r²SCAN+U gives Ba₂NiO₆Pt (space group Pmn2₁, No. 31) a density of 7.19 g/cm³ and an energy above competing phases of 8 meV/atom.
r²SCAN+U gives MgMnO₃ ilmenite a density of 4.37 g/cm³ and an energy above competing phases of -5 meV/atom.
r²SCAN+D3 predicts that Ti5SbSe3 (space group Cm) has a density of 5.90 g/cm³, an energy above competing phases of 62 meV/atom and a states at Fermi level of 0.64 per eV per atom.
r²SCAN+rVV10 predicts that AgO₁₂P₃PdZn₃ (space group C2/c, No. 15) has a density of 5.24 g/cm³, an energy above competing phases of 4 meV/atom and a cohesive energy of 4.79 eV/atom.
r2SCAN meta-GGA gives Hf₂InNSc (space group P4/mmm, No. 123) a density of 10.02 g/cm³, an energy above competing phases of 106 meV/atom, a cohesive energy of 5.75 eV/atom and a states at Fermi level of 0.62 per eV per atom.
HSE06 hybrid DFT predicts that Ba12Sr4Ca7BeMo8O48 (space group Cm) has a density of 5.51 g/cm³ and an energy above competing phases of 26 meV/atom.
r2SCAN meta-GGA gives W3CrNi4B4 (space group Pmn21) a density of 12.17 g/cm³, an energy above competing phases of 32 meV/atom, a cohesive energy of 6.23 eV/atom and a states at Fermi level of 0.56 per eV per atom.
r²SCAN+rVV10 gives NaCl-type SYb a density of 8.08 g/cm³, a cohesive energy of 5.17 eV/atom and a states at Fermi level of 0.524 per eV per atom. Measurements on it find a density of 7.38 g/cm³ and a cohesive energy of 199.4 kcal/mol (mass spectrometry).
r2SCAN meta-GGA predicts that CoSb₂Sc₆ (space group P6̄2m, No. 189) has a density of 4.82 g/cm³, an energy above competing phases of 11 meV/atom, a cohesive energy of 4.43 eV/atom and a states at Fermi level of 0.60 per eV per atom.
rev-vdW-DF2 gives HgC12F23 (space group P-1) a density of 2.65 g/cm³ and an energy above competing phases of 405 meV/atom.
r2SCAN meta-GGA gives AlCoGeO₅ (space group P1̄, No. 2) a density of 5.51 g/cm³, an energy above competing phases of 45 meV/atom and a cohesive energy of 5.39 eV/atom.
r2SCAN meta-GGA gives Zr3TaN2 (space group Cmcm) a density of 8.70 g/cm³, an energy above competing phases of 83 meV/atom, a cohesive energy of 7.03 eV/atom and a states at Fermi level of 0.37 per eV per atom.